Simulation summary

crystal & symmetry & case & theory & result \\
\hline
FeCo$_2$ (001) surface & C2/m & 7.9 Å film & EAM (force field) & specific surface energy 2.28 J m-2 \\
Sn2NiF6 & P-3 & sheet, 1 layer & DFT (r2SCAN) & hole effective mass (harmonic mean over directions) 4.711 m_0; maximum spin magnetic moment on a single atom 1.751 μ_B \\
chalcopyrite CdSnAs2 & I-42d & Pb substituting for Sn, 1 in 10 & DFT-PBEsol & calculated E$_{LUMO}$ − E$_{HOMO}$ 0.000 eV \\
Ta$_2$Co$_2$AlSb & I$\bar{4}$2d & - & DFT-PBEsol & frequency of the lowest Γ-point optical mode (negative values denote imaginary frequencies) 100.5 1/cm \\